First-principles data

Mn₃Mo₅ (P4/mmm, #123); r²SCAN (remark: doubtful); net magnetization 0.77 μ_B/atom
TaNi4 (R-3m); r²SCAN; net magnetization 0.48 μ_B/atom
Cd₇S₂Se₂Te₃ (C2/m, #12); r²SCAN; ΔEf -0.53 eV per atom
SrPtP6 (C2/m); PET-OMat-S (machine-learned potential); mean atomic volume 22.4 Å³/atom
UNi6Ge6 (P6/mmm); rVV10; ΔEf -0.21 eV per atom
Se₃TeTiV (Cm, #8); PBEsol+DMFT; largest long-lived d-shell local moment in the paramagnetic state 1.100 Bohr magnetons; instantaneous d-shell moment (maximum over sites) 2.072 Bohr magnetons; quasiparticle mass enhancement factor m*/mb 1.932
As₃Cl₃S₂Se (P1, #1), P1-type order, 53% pairs of dissimilar atoms; rVV10 (remark: doubtful); directionally averaged hole effective mass (harmonic mean) 1.054 m_0
Ba2PbZr3O9 (C2), +3.6% biaxial strain in the (100) plane; r²SCAN; lattice parameter a 10.03 Å; b lattice parameter 6.182 Å; c lattice constant 7.525 Å; density 6.401 g/cm³; average nearest-neighbor distance 2.193 Å; min. Zr–1NN distance 2.044 Å
rock-salt tantalum carbide, biaxially strained by -1.6% in the (001) plane; MACE-MPA-0 (machine-learned potential) (remark: without LO-TO splitting); ω_max(Γ) 510 cm-1
MoS₈TiV₂ (Pmm2, #25); rVV10; net magnetization 0.09 μ_B/atom
Sr2Zn4GeSi3 (P-4m2), -1% biaxial strain in the (001) plane; r²SCAN; calculated band-gap energy 0.00 eV
AlGe₄La₂Li₃ (P4̄m2, #115), cell parameters taken from La₂Li₃AlSn₄; PBEsol+D3; DOS near EF (about ±0.2 eV) 0.178 states/eV per atom
YFeIrSi2 (I-4m2), -1% biaxial strain in the (001) plane; r2SCAN+rVV10; calculated band-gap energy 0.00 eV
Ta2MoCo8Ni (P3m1); r²SCAN; ΔEf -0.02 eV per atom
C₃H₅N₉ (P1̄, #2); HSE06+D3(BJ); calculated band-gap energy 4.57 eV
Cu₅NiRu₂ (C2/m, #12); GGA-PBEsol; density 10.04 g/cm³; average nearest-neighbor distance 2.435 Å; lattice parameter a 5.401 Å; b lattice parameter 8.534 Å; c lattice constant 4.870 Å; lattice angle β of the conventional cell 121.5 degrees
Au₉CuNi₂ (Cmmm, #65); GGA-PBEsol; ΔEf 0.01 eV per atom
BaSn₂Te₃ (P3̄m1, #164), P3m1-type order, 33% pairs of dissimilar atoms; vdW-DF3-opt1; directionally averaged hole effective mass (harmonic mean) 0.235 m_0
Fe₆Mn (C2/m, #12), uniaxially strained by +1% along [010]; HSE06 (remark: not the ground state; doubtful: it relaxed to a cell whose proportions differ from the given one's by over 8%); DOS near EF (about ±0.2 eV) 0.389 states/eV per atom; DOS spin polarization near EF -46.13 %; largest on-site spin moment 3.978 Bohr magnetons; strain energy per atom 1.249 meV/atom; σ (uniaxial, tension positive) 2.688 GPa
Hf2PdS6 (P-1); GLLB-SC (remark: doubtful); directionally averaged hole effective mass (harmonic mean) 1.222 m_0
CdMoTa₂ (P4/mmm, #123), cell parameters taken from CdZr₂Mo; r²SCAN; DOS near EF (about ±0.2 eV) 0.442 states/eV per atom
Mn₃MoNb₂ (R3̄m, #166); r²SCAN (remark: doubtful); DOS near EF (about ±0.2 eV) 0.705 states/eV per atom; DOS spin polarization near EF 32.99 %; largest on-site spin moment 2.279 Bohr magnetons
MoNbO₆Ti (P3m1, #156); rVV10; DOS spin polarization near EF -28.14 %
ScRu2BP (Cmcm); r²SCAN; Debye temperature from elastic wave velocities 431.6 K